First-principles data

Crystal & Space group & Method & Result & measured \\
\hline
PtCuZn$_{4}$ & C2/m & DFT-r2SCAN & imaginary part of the dielectric constant due to interband transitions at 0.5 eV 84; imaginary part of the dielectric constant due to interband transitions at 0.75 eV 56; imaginary part of the dielectric constant due to interband transitions at 1 eV 26; imaginary part of the dielectric constant due to interband transitions at 1.25 eV 16; imaginary part of the dielectric constant due to interband transitions at 1.5 eV 11; imaginary part of the dielectric constant due to interband transitions at 2 eV 11 & - \\
NiPtO$_{2}$ & R$\bar{3}$m & r²SCAN+U & Ni 3d partial density of states at the Fermi level per eV per Ni atom 0.19; Pt 5d partial density of states at the Fermi level per eV per Pt atom 0.56; O 2p partial density of states at the Fermi level per eV per O atom 0.27 & - \\
Th3Sb4 & I-43d & r²SCAN+rVV10 & band gap pressure coefficient -21.5 meV/GPa; calculated bandgap volume deformation potential α$_{V}$ 1.81 eV; calculated dE_g^dir/d ln V 0.21 eV; bulk modulus 84.4 GPa & - \\
Ti$_{8}$Ni$_{3}$Pd & P4/mmm & DFT-r2SCAN & Ti 3d partial density of states at the Fermi level per eV per Ti atom 0.64; Ni 3d partial density of states at the Fermi level per eV per Ni atom 0.42; Pd 4d partial density of states at the Fermi level per eV per Pd atom 0.27 & - \\
calcite CaCO3 & R-3c & DFT-r2SCAN & elastic stiffness C11 160 GPa; elastic stiffness C12 65.8 GPa; elastic stiffness C13 60.7 GPa; elastic stiffness C33 89.6 GPa; elastic stiffness C44 36.0 GPa; elastic stiffness C14 21.2 GPa & C11 137.4 GPa (calcite, single crystal, 298 K), C12 57.1 GPa (calcite, single crystal, 298 K), C13 51.1 GPa (calcite), C33 84 GPa (calcite), C44 32.69 GPa (calcite, single crystal, 300 K) \\
Na2MnHfTe4 & P2/m & r²SCAN+rVV10 shifted to the HSE06 gap & calculated absorption onset energy minus bandgap 0.05 eV; direct absorption onset at α = 10 μm⁻¹ 1.71 eV; direct-transition absorption coefficient α(589 nm) 19 per μm; ideal PCE at 0.5 μm absorber thickness (direct transitions only) 20.9 % & - \\
Pt$_{3}$Se$_{4}$ & R$\bar{3}$m & DFT-HSE06 & calculated band gap 0.0 eV & - \\
TaI2Br2 & Immm & DFT-HSE06 & calculated direct gap E$_{g}$^dir 1.84 eV; calculated SOC-corrected band gap 1.75 eV; calculated lowest direct energy gap with spin–orbit effects 1.75 eV & - \\
PaOCl & R$\bar{3}$m & r²SCAN+rVV10 & in-plane (ab) hole effective mass 11 m₀; m$_{h}$* along c 7.5 m₀ & - \\
Zr2TiPd4As4 & Pm & DFT-r2SCAN & Ti-site V$_{zz}$ -1.77 ×10²¹ V/m²; asymmetry parameter of the electric field gradient at Ti 0.33; magnitude of e²qQ/h at the Ti site 10.6 MHz; highest-frequency Ti NQR line 2.24 MHz & - \\
MnPd$_{14}$Ga & P4/mmm & DFT-r2SCAN & E$_{form}$ -0.2 eV atom⁻¹ & - \\
Ba$_{3}$UHf$_{2}$O$_{9}$ & P$\bar{3}$m1 & r²SCAN+U shifted to the HSE06 gap & index of refraction at 589 nm for light polarized perpendicular to the c-axis 2.17; refractive index n in the crystallographic c direction at λ = 589 nm 2.11 & - \\
InNb$_{4}$S$_{8}$ & F$\bar{4}$3m & DFT-r2SCAN & intraband plasma frequency 1.09 eV; Fermi velocity v$_{F}$ (rms) 1.29 ×10⁵ m/s; electrical resistivity times electron MFP 54.4 ×10⁻¹⁶ Ω m² & - \\
CaSb$_{3}$F$_{15}$ & P2$_{1}$2$_{1}$2$_{1}$ & DFT-r2SCAN & energy above hull (E$_{hull}$) 0.0 meV atom⁻¹; atomisation energy per atom 4.00 eV atom⁻¹; density 3.68 g/cm³; formation energy per atom including spin-orbit coupling -2.792 eV atom⁻¹ & - \\
C$_{8}$H$_{13}$I$_{2}$NO & P2$_{1}$ & r²SCAN+rVV10 & average partial charge on carbon by Bader partitioning 0.15 e; average partial charge on hydrogen by Bader partitioning 0.12 e; average partial charge on oxygen by Bader partitioning -1.20 e; average partial charge on nitrogen by Bader partitioning -1.07 e; average partial charge on iodine by Bader partitioning -0.26 e & - \\
Cs$_{2}$RbCdF$_{6}$ & Fm$\bar{3}$m & DFT-r2SCAN & average partial charge on cesium by Bader partitioning 0.93 e; average partial charge on rubidium by Bader partitioning 0.91 e; average partial charge on cadmium by Bader partitioning 1.63 e; average partial charge on fluorine by Bader partitioning -0.73 e & - \\
Ag$_{2}$MnSnTe$_{4}$ & Pmn2$_{1}$ & r²SCAN+rVV10 & spacing between the uppermost valence band and the next one of like spin 0.07 eV & - \\
Ni4Rh4Cu & I4/mmm & DFT-r2SCAN & imaginary part of the dielectric constant due to interband transitions at 3 eV 15; imaginary part of the dielectric constant due to interband transitions at 5 eV 5.5 & - \\
TiCoPdSn & F-43m & DFT-r2SCAN & intensity reflection coefficient at 450 nm 42 %; intensity reflection coefficient at 550 nm 43 %; intensity reflection coefficient at 633 nm 45 %; intensity reflection coefficient at 650 nm 45 % & - \\
Y2Co3ZnGe4 & P-4m2 & DFT-r2SCAN & intraband plasma frequency 2.53 eV; Fermi velocity v$_{F}$ (rms) 2.73 ×10⁵ m/s; electrical resistivity times electron MFP 23.5 ×10⁻¹⁶ Ω m²; ħω_p,min 1.50 eV; plasma frequency along the direction where it is highest 2.92 eV; product of resistivity and electron mean free path along the most favourable axis 18.5 ×10⁻¹⁶ Ω m² & - \\
ZnIn$_{2}$Ga$_{2}$ & P4/mbm & DFT-r2SCAN & unscreened free-electron (Drude) plasma energy 8.20 eV; smallest principal Drude plasma energy ħω_p 7.92 eV; lowest plasmon energy ħω_pl 12.08 eV; −ε$_{1}$/ε$_{2}$ at 633 nm 2.0; solar absorptance of an opaque sample 12 %; fraction of daylight transmitted by a 10-nm-thick film 12 % & - \\
V12Ga3Sn & Pmmm & DFT-r2SCAN & elastic stiffness C44 50.9 GPa; elastic stiffness C55 51.1 GPa; elastic stiffness C66 54.4 GPa & - \\
C$_{14}$H$_{16}$FeN$_{2}$O$_{6}$ & P2$_{1}$/c & r²SCAN+rVV10 & E$_{form}$ -0.4 eV atom⁻¹ & - \\
KYP$_{2}$Se$_{6}$ & P2$_{1}$2$_{1}$2$_{1}$ & r²SCAN+rVV10 & cell volume per atom 27 Å^3/atom & - \\